## ZrRuNiMg (F-43m, #216), in the ZrRuNiIn lattice
DFT (LDA) results
magnetic moment per atom: 0.0 Bohr magnetons per atom

## Y6Co4NiPd (I4/mmm), -1.2% uniaxial strain along [100]
DFT-r2SCAN results
magnetic moment per atom: 0.2 Bohr magnetons per atom

## CaMn2P2 (P-3m1), +1.5% uniaxial strain along [0001]
TPSS results
magnetic moment per atom: 0.8 Bohr magnetons per atom

## ThCr2Si2-type GdIr2Si2
DFT-r2SCAN results
magnetic moment per atom: 0.0 Bohr magnetons per atom

## MnAg2AuS4 (I-42m, #121)
r2SCAN+SOC results
magnetic moment per atom: 0.3 Bohr magnetons per atom

## ReFe4 (I4/mmm, #139)
rVV10 results
magnetic moment per atom: 1.8 Bohr magnetons per atom

## CdNiC2O6 (R-3, #148), biaxially strained by +2% in the (0001) plane
TASK results
magnetic moment per atom: 0.2 Bohr magnetons per atom

## MnAu2Ga (Fm-3m, #225)
DFT-HSE06 results
magnetic moment per atom: 1.1 Bohr magnetons per atom